Calculated properties

hybrid DFT (HSE06) gives an As vacancy with added F near the interface of Al2O3 on Ga-terminated GaAs(001) (1.7 Å into the GaAs from interface 1, the upper cation-terminated (001) face of GaAs against Al2O3) (remark: one site in one model; a metastable level; this method missed its lab check) a +2/+1 trap level above the GaAs valence band edge of 0.73 eV.

HISS gives V_As near the Al0.25Ga0.75As/GaAs(001) interface, with the Al0.25Ga0.75As pseudomorphic (GaAs side of interface 1, depth 6.4 Å, 4 Ga first neighbours) (remark: one site in one model; a metastable level in HSE06; the same calculation in HSE06 missed its lab check) a +3/+2 trap level above the GaAs valence band edge of 0.27 eV, a +2/+1 trap level above the GaAs valence band edge of 0.07 eV, a +1/0 trap level above the GaAs valence band edge of 1.01 eV and a 0/-1 trap level above the GaAs valence band edge of 0.92 eV.

TASK predicts that a vacancy on the Ga site near the interface of HfO2 and GaAs (110) (depth 7.1 Å in GaAs from interface 2, the lower (110) GaAs face in contact with HfO2, bonded to 4 As) (remark: one site in one model; one charge is only metastable; the defect moves or rebonds away from this site; the same calculation in HSE06 missed its lab check) has a +3/+1 trap level above the GaAs valence band edge of -0.20 eV, a +2/+1 trap level above the GaAs valence band edge of -0.58 eV and a 0/-1 trap level above the GaAs valence band edge of -0.32 eV.